First-principles data

1. tetragonal ordered In₀.₅Al₀.₅P (P4̄m2), +3% (100) biaxial strain, out-of-plane dimension fixed: LDA+SOC calculated band gap 0.87 eV; vs expt.: In0.5Al0.5P (alloy, F-43m): smallest direct gap = 2.61 eV (film, 6e+17 carriers per cm³, p-type cladding layer in laser structure, photoreflectance)
2. monoclinic Na₄H₂O₂BrCl (Pm), uniaxial strain ε = -2% along [010]: HSE06 calculated band gap 4.76 eV
3. orthorhombic Zr₃Mg (Cmcm): optB88-vdW calculated band gap 0.00 eV
4. orthorhombic ordered In₀.₂₅Al₀.₇₅P₀.₅As₀.₅ (Cmm2): HSE06 calculated band gap 1.98 eV
5. orthorhombic Nb₂Ta₂CN₃ (Pmm2): LDA calculated band gap 0.00 eV
6. cubic SiN₂ (Pa3̄), uniaxial strain ε = -2% along [111]: M05 calculated band gap 7.31 eV
7. cubic InMgCl₃ (Pm3̄m): LDA (VWN) calculated band gap 3.36 eV
8. MgZn2Sb2 (C2/m): HSE06 calculated band gap 0.00 eV
9. hexagonal Ti₃Ta₄ (P6/mmm), lattice parameters set to Ta₄V₃ values: PBEsol calculated band gap 0.00 eV
10. monoclinic Ga₂Fr₂P₂O (C2/m): HSE06 calculated band gap 1.84 eV
11. tetragonal scandium tantalate (I4₁md), lattice parameters set to IrTaO₄ values: SCAN0 calculated band gap 5.94 eV
12. cubic RbCs₂PF₆ (Fm3̄m), lattice parameters set to Cs₂RbAsF₆ values: PBEsol calculated band gap 3.83 eV